DFT results

Formula	Symmetry	Functional	Mean electron mass [m_e]
Zn7S2Se3Te2	R3m	r2SCAN+rVV10	0.15
Cs₂Au₂ZnHgTe₄	C222	r2SCAN+D3(BJ)-ATM	0.33
Be3CdZn2S6	P3m1	r²SCAN	0.44
ZnC2N2S2	C2/m	MVS	1.08